TPSS predicts that BaSrTi2O6 [Amm2] (remark: doubtful: it includes the strain energy of another functional's geometry) has an E_f of -3.17 eV per atom.
GGA-PBEsol predicts that Sr3GaNbO7 [No. 107] has an E_f of -2.80 eV per atom.
r²SCAN predicts that Pt3Ni3Si2 [No. 47] (remark: doubtful: it includes the strain energy of another functional's geometry) has an E_f of -0.41 eV per atom.
GGA-PBEsol predicts that Al6PAs5 [No. 8] has an E_f of -0.46 eV per atom.
GGA-PBE predicts that IrAu3N [Pm-3m] has an E_f of 1.06 eV per atom.
GGA-PBEsol predicts that NbSeF2 [No. 123] has an E_f of -1.95 eV per atom.
GGA-PBEsol gives PtTe [Fm-3m] an E_f of -0.19 eV per atom.
GGA-PBE predicts that MnFeAu2 [No. 47] (remark: doubtful: it includes the strain energy of another functional's geometry) has an E_f of 0.12 eV per atom.
r²SCAN predicts that Pb3ZrTi2O9 [No. 25] has an E_f of -2.63 eV per atom.
SCAN predicts that TaWCN [No. 156] (remark: doubtful: it includes the strain energy of another functional's geometry) has an E_f of -0.62 eV per atom.
r2SCAN+rVV10 predicts that AgBiTeCl2 [No. 63] (remark: doubtful: it includes the strain energy of another functional's geometry) has an E_f of -0.65 eV per atom.
r²SCAN gives AgIn [No. 166] (remark: doubtful: it includes the strain energy of another functional's geometry) an E_f of 0.02 eV per atom.
r²SCAN predicts that ordered W0.25Mo0.75S0.25Se1.75 [No. 156] (remark: doubtful: it includes the strain energy of another functional's geometry) has an E_f of -0.74 eV per atom.
r²SCAN gives ordered In0.375Al0.625Sb [No. 8] (remark: doubtful: it includes the strain energy of another functional's geometry) an E_f of -0.25 eV per atom.
LDA predicts that InAg7Se4 [No. 12] has an E_f of 0.11 eV per atom.
SCAN predicts that YScO3 [R3c] (remark: doubtful: it includes the strain energy of another functional's geometry) has an E_f of -3.93 eV per atom.
PBEsol+D3(BJ) predicts that NaSn5 [P-421m] (remark: doubtful: it includes the strain energy of another functional's geometry) has an E_f of -0.13 eV per atom.
GGA-PBEsol gives CaLaScO4 [I4mm] an E_f of -2.83 eV per atom.
MACE-MPA-0 (machine-learned potential) predicts that LaHfCoAu [Amm2] has an E_f of -0.29 eV per atom.
GGA-PBE predicts that BiSb3Se2Te4 [No. 44] (remark: doubtful: it includes the strain energy of another functional's geometry) has an E_f of 0.01 eV per atom.
Measurements on SiS2 (Ibam) find a formation enthalpy of -250.6 kJ/mol (298 K). PBE+D3(BJ) predicts that silicon(IV) sulfide (SiS2) [No. 205] has an E_f of -0.35 eV per atom.
GGA-PBE gives Ge2ZrSnO6 [No. 225] an E_f of -1.52 eV per atom.
GGA-PBE predicts that In5AlP6 [No. 8] has an E_f of -0.30 eV per atom.
GGA-PBE predicts that ordered Ta0.4Nb0.6C [No. 166] has an E_f of -0.63 eV per atom.
GGA-PBEsol predicts that Fe2Tl [No. 65] (remark: not the ground state) has an E_f of 0.56 eV per atom.
r²SCAN gives Ag8S [Immm] (started as Immm) an E_f of 0.14 eV per atom.
r²SCAN predicts that OsIrSe4 [No. 10] (remark: doubtful: it includes the strain energy of another functional's geometry) has an E_f of -0.12 eV per atom.
GGA-PBE gives Hf2VC3 [I4/mmm] (remark: doubtful: it includes the strain energy of another functional's geometry) an E_f of -0.67 eV per atom.
WC gives Cd5Zn2O7 [No. 12] (remark: doubtful: it includes the strain energy of another functional's geometry) an E_f of -1.35 eV per atom.
SevenNet-l3i5 (machine-learned potential) predicts that LiGaO2 [P3m1] has an E_f of -1.85 eV per atom.
GGA-PBEsol gives ordered Sc0.6Ga0.4N [No. 139] an E_f of -1.26 eV per atom.
r²SCAN gives SrPbTi2O6 [No. 121] (remark: doubtful: it includes the strain energy of another functional's geometry) an E_f of -3.03 eV per atom.